Simulation summary

DFT (r2SCAN) run on Be (space group P63/mmc, hexagonal), under (0001)[1-100] shear, all other stress components relaxed finished: smallest beryllium–beryllium separation at maximum stress between atoms that were neighbours at zero strain = 2.13 Å, length of the longest original Be–Be bond at the stress maximum = 2.46 Å